Calculated properties

At the PBEsol on rescaled r2SCAN geometries level, interstitial oxygen diffusion in zirconium disilicide (space group Cmcm, no. 63) (remark: not checked against measurements; an unconverged hop may be higher) shows a migration energy Em within the (010) plane excluding ZPE of 0.64 eV and a migration energy Em within the (010) plane including r2SCAN ZPE of 0.61 eV.
At the r2SCAN+rVV10 on rescaled r2SCAN geometries level, interstitial iodine diffusion in titanium disilicide (space group Cmcm, no. 63) (at the energy minimum I displaces one Si atom and sits on its lattice site) (remark: not checked against measurements; the lowest interstitial has a host atom off its site, which may take a high barrier to reach; the small cell strains the interstitial, raising its energy; the small cell strains the saddle, raising its energy; a lower path may have been missed; reaching this path from the most stable site may cost more) shows a migration energy Em within the (010) plane excluding ZPE of 2.39 eV and a migration energy Em within the (010) plane including r2SCAN ZPE of 2.38 eV.